Calculated properties

SiHCl3 adsorbed on Si-terminated MnP-type RhSi(011) (axes b < a < c) precovered with 12.6 Si per nm² (1.58 nm² cell) was studied in r2SCAN+rVV10//rev-vdW-DF2 (remark: the same calculation in rev-vdW-DF2 missed its lab check on clean surfaces; the search may have missed a lower arrangement of the layer; it binds differently on the clean surface), where its ΔE_ads relative to the clean surface (positive = weaker adsorption) equals 0.11 eV.

the reaction SiHCl3* → SiCl3* + H* on Ru/Si-terminated CsCl-type RuSi(110) precovered with 14.4 Si per nm² (0.97 nm² cell) was studied in optB88-vdW//rev-vdW-DF2 (remark: the same calculation in rev-vdW-DF2 missed its lab check on clean surfaces' barriers; the surface itself rearranges), where its E_TS − E(separately adsorbed products) equals 1.46 eV.

Within r2SCAN+rVV10, an O atom (bonded to O and 2 Hf of the surface) of adsorbed atomic O on hydroxylated m-HfO₂(1̄11) surface with terminal OH, bridging OH and H₂O coverages of 2.3, 2.3 and 2.3 nm⁻² (coverage 0.76 per nm²) is found to have a bond distance r(O–O) to the surface of 1.48 Å, a minimum adsorbate–substrate bond length d(O–Hf) of 2.12 Å, a d_max(O–Hf) to the surface of 2.42 Å and a height relative to the topmost heavy atom of the surface before adsorption of -0.7 Å.

Within HSE06 at r2SCAN's lattice, a substitutional S impurity at the O site (S_{O}) in ordered Hf₀.₅Zr₀.₅O₂ [No. 7] (polar orthorhombic phase, Hf and Zr in alternate (001) planes, charge -1, at a 3-fold site of O, C1 symmetry) is found to have an interatomic distance d_S–Zr from the defect S, averaged over 2 adjacent Zr atoms of 2.391 Å.

Within RPBE + harmonic transition-state theory on rescaled r2SCAN geometries and vibrations, O migration by the interstitial mechanism in VC [Fm-3m] (at rest O takes a site of C and pushes that atom out, under 1 bar each of H2O and H2, as if the solution stayed dilute and no compound formed) (remark: not checked against measurements; run without spin, though r2SCAN would give the crystal moments; a lower path may have been missed) is found to have a common logarithm of the permeability coefficient in atoms per metre per second at 100 °C of -63.8, a common logarithm of the permeability coefficient in atoms per metre per second at 400 °C of -26.0 and a common logarithm of the permeability coefficient in atoms per metre per second at 800 °C of -8.3.

the Si-Si bond rupture of Si(OH)F-Si under attack by HF (with H₃O⁺) in aqueous solution, on an edge of a ten-atom cage of silicon with H caps, as on a (100) face (cluster model) (3 further explicit waters, etchant at 1 mol/L, its parts already together, associative path) was studied in r2SCAN-D4/SMD//B3LYP-D4 (remark: this method missed its lab check; the change with temperature is unreliable), where its log10(k_Eyring/s⁻¹) per bond at 80 °C with 1 mol/L pre-associated etchant equals -2.0.

Within HSE06 ΔSCF on r2SCAN+rVV10 geometries, a C atom (in C8H20N2OTa; bonded to N and 3 C) of the adsorbed product of the step O-Ta(NtBu)(NEt2)2* + H2O → O-Ta(NtBu)(NEt2)(OH)* + HNEt2 (earlier: Ta(NtBu)(NEt2)3 binds at O-H and loses NEt2 as HNEt2) on amorphous Ta2O5 with 4.7 OH per nm² (coverage 0.79 per nm²) (remark: not checked against measurements; one small patch, and a learned potential made the glass; the surface is metastable, as it has a lower form; the product may have lower forms) is found to have a core-level C 1s binding-energy shift (relative to C bonded to N and 3 C in gaseous Ta(NtBu)(NEt2)3) of -0.43 eV.

A free-standing 0.55 nm diameter [110] nanowire of W2N [I41/amd] (12 atoms per repeat, as W8N4) was studied in r2SCAN (remark: this method missed its lab check on elements' work functions; partly reconstructed from the ideal cut; magnetic here, unlike the bulk, perhaps spuriously; counted from a Fermi level inside its gap), where its work function equals 4.11 eV.

Within RPBE, interstitial fluorine at the Σ3 (111)[11̄0] symmetric tilt grain boundary in NiAl with the CsCl structure (1.76 solute atoms per nm²) (remark: not checked against measurements) is found to have an E_seg at the most stable site vs. the same site type in bulk NiAl (negative if bound) of -1.50 eV.

Within transition-state theory on HSE06-D3(BJ)//r2SCAN+rVV10, the ligand transfer F* + BCl3 → Cl* + BFCl2, which hands Cl to a top Hf atom (originally bonded to 6 F) on amorphous form of HfOF₂ (1.39 nm² cell) (remark: r2SCAN+rVV10 missed its lab check on barriers; a lower path may exist; one site of one small amorphous model; the barrier may be largely the molecule's release from another site) is found to have a log10 of the reaction rate per free site (s⁻¹) from the gas at 1 Torr and 150 °C of 1.5, a log10 of the reaction rate per free site (s⁻¹) from the gas at 1 Torr and 250 °C of 1.4, a log10 of the reaction rate per free site (s⁻¹) from the gas at 1 Torr and 350 °C of 1.4, a log10 k (k in s⁻¹) at 150 °C, starting from the adsorbed state of 5.7, a log10 k (k in s⁻¹) at 250 °C, starting from the adsorbed state of 7.0 and a log10 k (k in s⁻¹) at 350 °C, starting from the adsorbed state of 8.0.

interstitial H near the interface of SiO2 on Si0.5Ge0.5(001) strained to Si (5.4 Å into the amorphous SiO2 from interface 1, bonded to 1 O at charge +1, bonded to 1 Si at charge -1) was studied in HISS (remark: one site in one model; one charge is only metastable; its depth differs with its charge; the same calculation in HSE06 missed its lab check), where its (+1/0) charge transition level above the VBM of Si₀.₅Ge₀.₅ equals 1.06 eV.

An O atom (bonded to 1 Ga and 3 Zn; 2.96 Å from the defect) at an O vacancy holding one H (charge +1; as H on metal; the missing O was bonded to 1 Ga and 2 Zn; nearest metals Ga at 1.7 Å, Zn at 2.0 Å, Zn at 2.1 Å, Ga at 3.0 Å and Zn at 3.4 Å) in amorphous gallium zinc oxide with an atomic Ga:Zn ratio of 1:2 was studied in LAK on r2SCAN geometries (remark: such values missed their lab check; a learned potential made the glass), where its ¹⁷O QCC (C_Q) equals -1.37 MHz.